Calculated properties

1. Li3N [P6/mmm], +1% uniaxial strain along [0001]: BLYP computed minimum direct band gap 1.488 eV
2. cubic Ga2CdS4 [Fd-3m, No. 227], +1.2% uniaxial deformation along [001]: HSE06@PBE computed minimum direct band gap 2.529 eV; vs lab value: unstrained Ga2CdS4 (I-4): smallest direct gap 3.44 eV (optical absorption)